Simulation summary

| crystal | space group | method | theoretical band gap [eV] |
|---|---|---|---|
| monoclinic W₂Ta₂C₃Si | No. 12 | r2SCAN | 0.00 |